cubic perovskite KMgH3 (ε_biax = +1.5% in the (001) plane, all other strains zero) was studied in DFT (PBEsol), where its mean distance to the nearest neighbour equals 2.165 Å, its shortest distance from H to its first shell of neighbours equals 1.985 Å and its longest distance from H to its first shell of neighbours equals 2.014 Å.

tetragonal Mo1 O6 Re1 (P4mm) was studied in DFT (PBE) (remark: doubtful), where its mean distance to the nearest neighbour equals 1.830 Å, its lattice constant c equals 3.851 Å and its mean distance from the Re site to its 5 nearest neighbours equals 1.856 Å.

monoclinic Ge2 O8 Si1 Zr1 (C2) (ε_biax = +3% in the (001) plane, all other strains zero) was studied in DFT (PBEsol), where its mean distance to the nearest neighbour equals 1.712 Å, its shortest distance from Ge to its first shell of neighbours equals 1.737 Å and its longest distance from Ge to its first shell of neighbours equals 1.750 Å.

A two-dimensional (2D) nanosheet of Mo1 S2 (uniaxial strain εyy = -1.6%, y in-plane and ⊥ shortest lattice vector) was studied in DFT (PBEsol), where its mean distance to the nearest neighbour equals 2.378 Å, its height between the outermost atoms equals 3.131 Å, its shortest distance from Mo to its first shell of neighbours equals 2.378 Å, its longest distance from Mo to its first shell of neighbours equals 2.391 Å and its transverse strain in the plane equals 0.395 %.